Computed values

Task: estimate the HSE06 result for substitutional N at the Si site near the interface between SiO2 and the polar faces of 4H-SiC (0.6 Å from the SiO2/4H-SiC(000-1) interface (C face, interface 2), on the SiC side, site bonded to 4 C) (remark: one site in one model; includes a wider rearrangement of the stack; this method missed its lab check).
Answer: vertical level above valence band of 4H-SiC (charge +1 to 0) 2.31 eV, relaxation energy after the vertical transition (charge +1 to 0) 0.45 eV, vertical level above valence band of 4H-SiC (charge 0 to +1) 1.41 eV, relaxation energy after the vertical transition (charge 0 to +1) 0.45 eV and mass-weighted displacement ΔQ between the charge states (+1/0) 1.0 amu^½ Å